Relaxed structures from a DFT study of atomic Cl adsorbed on Ni/Si-terminated NiSi(111) precovered with 5.2 CH3 per nm²

They can include metastable forms and reference structures, such as a clean host or a free molecule. Learned potentials proposed many of the starting structures, and made any amorphous part.

A slab (C6ClH18Ni42Si48), relaxed in rev-vdW-DF2 with the first 51 atoms held:
115
Lattice="12.2077 0 0 -3.6401 9.4845 0 0 0 25" pbc="T T F"
Si 10.925 0.632 6
Si 5.643 3.794 6
Si 0.36 6.955 6
Ni 10.224 2.833 6.214
Ni 4.942 5.995 6.214
Ni -0.341 9.156 6.214
Si 5.426 0.475 6.349
Si 0.144 3.637 6.349
Si 7.069 6.798 6.349
Si 1.746 1.488 6.425
Si 8.671 4.65 6.425
Si 3.389 7.811 6.425
Ni 3.874 2.291 6.56
Ni -1.409 5.453 6.56
Ni 5.516 8.614 6.56
Si 8.455 1.331 6.774
Si 3.172 4.492 6.774
Si -2.11 7.654 6.774
Ni 6.365 2.25 7.511
Ni 1.083 5.412 7.511
Ni 8.008 8.573 7.511
Ni -0.119 1.743 7.78
Ni 6.806 4.905 7.78
Ni 1.523 8.066 7.78
Si 9.998 2.662 8.517
Si 4.716 5.824 8.517
Si -0.567 8.985 8.517
Ni 2.372 1.702 8.731
Ni 9.297 4.863 8.731
Ni 4.015 8.025 8.731
Si 6.102 0.357 8.942
Si 4.499 2.505 8.866
Si 0.82 3.518 8.942
Si -0.783 5.667 8.866
Si 7.745 6.68 8.942
Si 6.142 8.828 8.866
Ni 8.229 1.16 9.077
Ni 2.947 4.321 9.077
Ni -2.336 7.483 9.077
Si 0.603 0.2 9.291
Si 7.528 3.361 9.291
Si 2.246 6.522 9.291
Ni 10.721 1.119 10.028
Ni 5.438 4.28 10.028
Ni 0.156 7.441 10.028
Ni 4.236 0.612 10.296
Ni -1.046 3.773 10.296
Ni 5.879 6.934 10.296
Si 2.147 1.531 11.033
Si 9.072 4.692 11.033
Si 3.789 7.854 11.033
Ni 6.726 0.585 11.192
Ni 8.353 6.897 11.232
Ni 1.427 3.757 11.271
Si 8.864 1.353 11.447
Si 3.579 4.54 11.445
Si -0.135 5.561 11.398
Si -1.706 7.689 11.445
Ni 0.396 0.004 11.532
Si 5.151 2.396 11.457
Ni 7.313 3.161 11.534
Si 6.801 8.712 11.454
Ni 2.028 6.36 11.56
Si -0.31 2.218 11.754
Si 6.601 5.378 11.76
Si 1.34 8.567 11.759
Ni 9.725 3.106 12.704
Ni -0.825 9.431 12.727
Ni -2 5.792 12.825
Ni 4.421 6.292 12.757
Ni 3.288 2.648 12.863
Ni 4.92 8.96 12.858
Si 6.537 0.366 13.534
Ni 5.769 2.564 13.637
Si 1.233 3.417 13.633
Ni 0.452 5.632 13.565
Si 8.16 6.597 13.596
Ni 7.433 8.864 13.622
Si 0.909 0.288 13.838
Si 7.823 3.47 13.832
Ni -0.562 1.92 13.912
Ni 6.356 5.102 13.915
Si 2.509 6.349 13.943
Ni 1.154 8.212 13.903
Si 9.509 1.111 14.194
Si -1.023 7.427 14.153
Si 4.168 1.018 14.315
Si -1.151 4.17 14.313
Si 4.213 4.286 14.255
Si 5.83 7.364 14.326
C 8.941 1.224 16.03
C -1.551 7.524 15.998
Cl 2.189 7.497 15.963
C 3.803 4.349 16.131
H 8.054 0.598 16.203
C 3.89 1.038 16.195
C -1.429 4.186 16.195
H -2.431 6.894 16.187
C 5.748 7.371 16.229
H 8.698 2.253 16.327
H 2.799 3.952 16.342
H -1.795 8.55 16.302
H 2.955 1.562 16.442
H 9.759 4.516 16.448
H 3.848 5.377 16.511
H 3.846 0.018 16.597
H 10.933 3.181 16.612
H 5.915 6.356 16.619
H -0.714 7.168 16.619
H 4.781 7.737 16.6
H 6.552 8.018 16.61
H 9.761 0.864 16.672
H 4.726 1.559 16.683
H 4.548 3.748 16.672
H -0.708 4.868 16.666

A slab (C6ClH18Ni42Si48), relaxed in rev-vdW-DF2 with the first 51 atoms held:
115
Lattice="12.2077 0 0 -3.6401 9.4845 0 0 0 25" pbc="T T F"
Si 10.925 0.632 6
Si 5.643 3.794 6
Si 0.36 6.955 6
Ni 10.224 2.833 6.214
Ni 4.942 5.995 6.214
Ni -0.341 9.156 6.214
Si 5.426 0.475 6.349
Si 0.144 3.637 6.349
Si 7.069 6.798 6.349
Si 1.746 1.488 6.425
Si 8.671 4.65 6.425
Si 3.389 7.811 6.425
Ni 3.874 2.291 6.56
Ni -1.409 5.453 6.56
Ni 5.516 8.614 6.56
Si 8.455 1.331 6.774
Si 3.172 4.492 6.774
Si -2.11 7.654 6.774
Ni 6.365 2.25 7.511
Ni 1.083 5.412 7.511
Ni 8.008 8.573 7.511
Ni -0.119 1.743 7.78
Ni 6.806 4.905 7.78
Ni 1.523 8.066 7.78
Si 9.998 2.662 8.517
Si 4.716 5.824 8.517
Si -0.567 8.985 8.517
Ni 2.372 1.702 8.731
Ni 9.297 4.863 8.731
Ni 4.015 8.025 8.731
Si 6.102 0.357 8.942
Si 4.499 2.505 8.866
Si 0.82 3.518 8.942
Si -0.783 5.667 8.866
Si 7.745 6.68 8.942
Si 6.142 8.828 8.866
Ni 8.229 1.16 9.077
Ni 2.947 4.321 9.077
Ni -2.336 7.483 9.077
Si 0.603 0.2 9.291
Si 7.528 3.361 9.291
Si 2.246 6.522 9.291
Ni 10.721 1.119 10.028
Ni 5.438 4.28 10.028
Ni 0.156 7.441 10.028
Ni 4.236 0.612 10.296
Ni -1.046 3.773 10.296
Ni 5.879 6.934 10.296
Si 2.147 1.531 11.033
Si 9.072 4.692 11.033
Si 3.789 7.854 11.033
Ni 6.727 0.585 11.191
Ni 8.353 6.898 11.233
Ni 1.429 3.753 11.26
Si 8.866 1.359 11.446
Si 3.577 4.536 11.432
Si -0.123 5.561 11.395
Si -1.705 7.691 11.441
Ni 0.396 0.007 11.534
Si 5.155 2.395 11.453
Ni 7.316 3.159 11.532
Si 6.802 8.716 11.452
Ni 2.037 6.373 11.585
Si -0.305 2.222 11.754
Si 6.607 5.374 11.76
Si 1.34 8.569 11.755
Ni 9.731 3.11 12.706
Ni 4.413 6.28 12.744
Ni -0.824 9.435 12.722
Ni -1.989 5.789 12.815
Ni 3.288 2.65 12.851
Ni 4.917 8.971 12.864
Si 6.528 0.382 13.528
Ni 5.766 2.576 13.636
Si 1.246 3.443 13.63
Ni 0.456 5.648 13.562
Si 8.187 6.59 13.596
Ni 7.44 8.869 13.624
Si 0.918 0.297 13.841
Si 7.823 3.476 13.829
Ni -0.55 1.93 13.913
Ni 6.357 5.115 13.921
Ni 1.142 8.227 13.902
Si 2.516 6.401 13.991
Si -1.032 7.429 14.146
Si 9.52 1.129 14.192
Si 4.207 4.292 14.233
Si 5.864 7.357 14.242
Si 4.159 1.034 14.309
Si -1.137 4.178 14.31
C 2.296 7.324 15.696
H 1.511 8.137 15.75
C 8.951 1.252 16.025
C -1.574 7.52 15.993
C 3.81 4.37 16.11
H 3.228 7.774 16.059
H 8.042 0.658 16.193
C 3.868 1.063 16.192
C -1.421 4.194 16.192
H -2.449 6.883 16.175
H 8.748 2.287 16.326
H 2.766 4.107 16.338
H -1.838 8.542 16.295
H 2.994 1.684 16.436
H 9.764 4.514 16.443
H 1.925 6.564 16.402
Cl 5.764 7.379 16.375
H 4.028 5.372 16.503
H 3.697 0.059 16.599
H 10.95 3.19 16.61
H 4.478 3.667 16.626
H -0.748 7.17 16.634
H 9.754 0.846 16.66
H 4.75 1.49 16.692
H -0.709 4.882 16.668

A slab (C6ClH18Ni42Si48), relaxed in rev-vdW-DF2 with the first 51 atoms held:
115
Lattice="12.2077 0 0 -3.6401 9.4845 0 0 0 25" pbc="T T F"
Si 10.925 0.632 6
Si 5.643 3.794 6
Si 0.36 6.955 6
Ni 10.224 2.833 6.214
Ni 4.942 5.995 6.214
Ni -0.341 9.156 6.214
Si 5.426 0.475 6.349
Si 0.144 3.637 6.349
Si 7.069 6.798 6.349
Si 1.746 1.488 6.425
Si 8.671 4.65 6.425
Si 3.389 7.811 6.425
Ni 3.874 2.291 6.56
Ni -1.409 5.453 6.56
Ni 5.516 8.614 6.56
Si 8.455 1.331 6.774
Si 3.172 4.492 6.774
Si -2.11 7.654 6.774
Ni 6.365 2.25 7.511
Ni 1.083 5.412 7.511
Ni 8.008 8.573 7.511
Ni -0.119 1.743 7.78
Ni 6.806 4.905 7.78
Ni 1.523 8.066 7.78
Si 9.998 2.662 8.517
Si 4.716 5.824 8.517
Si -0.567 8.985 8.517
Ni 2.372 1.702 8.731
Ni 9.297 4.863 8.731
Ni 4.015 8.025 8.731
Si 6.102 0.357 8.942
Si 4.499 2.505 8.866
Si 0.82 3.518 8.942
Si -0.783 5.667 8.866
Si 7.745 6.68 8.942
Si 6.142 8.828 8.866
Ni 8.229 1.16 9.077
Ni 2.947 4.321 9.077
Ni -2.336 7.483 9.077
Si 0.603 0.2 9.291
Si 7.528 3.361 9.291
Si 2.246 6.522 9.291
Ni 10.721 1.119 10.028
Ni 5.438 4.28 10.028
Ni 0.156 7.441 10.028
Ni 4.236 0.612 10.296
Ni -1.046 3.773 10.296
Ni 5.879 6.934 10.296
Si 2.147 1.531 11.033
Si 9.072 4.692 11.033
Si 3.789 7.854 11.033
Ni 1.426 3.734 11.233
Ni 8.37 6.907 11.194
Ni 6.71 0.593 11.259
Si 8.856 1.384 11.417
Si 5.155 2.401 11.4
Si 3.574 4.53 11.441
Ni 0.39 0.002 11.536
Si -0.126 5.55 11.458
Ni 2.035 6.331 11.534
Si -1.7 7.68 11.45
Si 6.8 8.719 11.455
Ni 7.32 3.213 11.587
Si -0.327 2.217 11.765
Si 6.619 5.409 11.756
Si 1.338 8.545 11.754
Ni 4.451 6.276 12.722
Ni -0.834 9.436 12.708
Ni 3.282 2.635 12.821
Ni 9.695 3.128 12.757
Ni 4.927 8.965 12.848
Ni -2.01 5.801 12.868
Si 8.167 6.691 13.531
Si 6.527 0.292 13.632
Ni 5.743 2.498 13.565
Si 1.234 3.445 13.595
Ni 0.504 5.713 13.627
Ni 7.411 8.888 13.643
Si 0.899 0.319 13.832
Si 2.549 6.614 13.841
Ni -0.572 1.947 13.927
Ni 6.411 5.067 13.899
Ni 1.094 8.26 13.915
Si 7.803 3.263 14.001
Si 9.504 1.121 14.147
Si 4.242 4.271 14.15
Si -1.043 7.452 14.185
Si 4.149 1.026 14.31
Si -1.091 4.211 14.33
Si 5.797 7.347 14.316
C 7.589 4.165 15.711
H 6.779 4.949 15.77
C 3.72 4.369 16.002
C -1.617 7.611 16.016
H 8.509 4.647 16.062
C 3.888 1.044 16.196
H 2.833 3.748 16.191
C -1.176 4.184 16.232
H -2.575 7.098 16.183
C 5.5 7.395 16.195
Cl 9.012 1.181 16.262
H 3.485 5.397 16.308
H -1.743 8.659 16.316
H 7.263 3.385 16.415
H 4.543 7.893 16.409
H 2.871 1.371 16.463
H 4.055 0.041 16.613
H 10.541 3.274 16.603
H 4.545 4.001 16.633
H -0.141 4.206 16.608
H -1.698 5.06 16.638
H 5.477 6.39 16.637
H 4.613 1.728 16.659
H -0.845 7.159 16.659
H 6.298 7.977 16.676

A slab (C6ClH18Ni42Si48), relaxed in rev-vdW-DF2 with the first 51 atoms held:
115
Lattice="12.2077 0 0 -3.6401 9.4845 0 0 0 25" pbc="T T F"
Si 10.925 0.632 6
Si 5.643 3.794 6
Si 0.36 6.955 6
Ni 10.224 2.833 6.214
Ni 4.942 5.995 6.214
Ni -0.341 9.156 6.214
Si 5.426 0.475 6.349
Si 0.144 3.637 6.349
Si 7.069 6.798 6.349
Si 1.746 1.488 6.425
Si 8.671 4.65 6.425
Si 3.389 7.811 6.425
Ni 3.874 2.291 6.56
Ni -1.409 5.453 6.56
Ni 5.516 8.614 6.56
Si 8.455 1.331 6.774
Si 3.172 4.492 6.774
Si -2.11 7.654 6.774
Ni 6.365 2.25 7.511
Ni 1.083 5.412 7.511
Ni 8.008 8.573 7.511
Ni -0.119 1.743 7.78
Ni 6.806 4.905 7.78
Ni 1.523 8.066 7.78
Si 9.998 2.662 8.517
Si 4.716 5.824 8.517
Si -0.567 8.985 8.517
Ni 2.372 1.702 8.731
Ni 9.297 4.863 8.731
Ni 4.015 8.025 8.731
Si 6.102 0.357 8.942
Si 4.499 2.505 8.866
Si 0.82 3.518 8.942
Si -0.783 5.667 8.866
Si 7.745 6.68 8.942
Si 6.142 8.828 8.866
Ni 8.229 1.16 9.077
Ni 2.947 4.321 9.077
Ni -2.336 7.483 9.077
Si 0.603 0.2 9.291
Si 7.528 3.361 9.291
Si 2.246 6.522 9.291
Ni 10.721 1.119 10.028
Ni 5.438 4.28 10.028
Ni 0.156 7.441 10.028
Ni 4.236 0.612 10.296
Ni -1.046 3.773 10.296
Ni 5.879 6.934 10.296
Si 2.147 1.531 11.033
Si 9.072 4.692 11.033
Si 3.789 7.854 11.033
Ni 6.727 0.603 11.227
Ni 8.368 6.901 11.188
Ni 1.424 3.75 11.282
Si 8.87 1.379 11.428
Si 5.159 2.405 11.398
Si 3.569 4.544 11.435
Si -0.138 5.557 11.398
Si -1.711 7.688 11.443
Ni 0.386 0.012 11.54
Si 6.812 8.708 11.466
Ni 7.322 3.223 11.625
Ni 2.027 6.369 11.574
Si -0.343 2.219 11.768
Si 6.607 5.409 11.768
Si 1.337 8.569 11.751
Ni 9.742 3.164 12.653
Ni -0.827 9.418 12.721
Ni 3.299 2.625 12.832
Ni -2.005 5.791 12.847
Ni 4.444 6.267 12.761
Ni 4.919 8.915 12.828
Si 8.193 6.703 13.532
Si 6.551 0.323 13.57
Ni 5.737 2.486 13.565
Si 1.252 3.392 13.633
Ni 0.466 5.613 13.553
Ni 7.394 8.899 13.669
Si 0.903 0.266 13.842
Ni -0.57 1.915 13.935
Ni 6.478 4.998 13.909
Ni 1.182 8.156 13.888
Si 9.466 1.199 13.998
Si 2.535 6.258 13.966
Si 7.845 3.051 14.088
Si -1.01 7.421 14.146
Si 4.256 4.253 14.214
Si 4.171 0.968 14.294
Si -1.117 4.165 14.31
Si 5.845 7.299 14.311
C 7.638 4.068 15.733
H 6.841 4.873 15.757
Cl 2.273 7.391 15.957
C -1.511 7.513 16
C 3.906 4.252 16.107
H 8.558 4.553 16.073
C 3.906 0.974 16.177
C -1.23 4.063 16.214
H -2.442 6.956 16.175
C 5.721 7.504 16.199
H 2.974 3.711 16.323
H -1.671 8.546 16.334
H 2.914 1.377 16.435
H 5.143 8.413 16.423
H 10.418 3.17 16.531
H 7.285 3.341 16.483
H 3.798 5.27 16.501
H 4.731 3.758 16.641
H -0.202 3.978 16.597
H -0.702 7.074 16.604
H 6.738 7.632 16.6
H 0.355 9.443 16.582
H 4.673 1.597 16.657
H -1.683 4.953 16.671
H 5.243 6.656 16.707
